compound; space group; method; formation energy from the elements [eV/atom]
Cs₂Ga₂P₂O; C2/m; OFR2; -0.91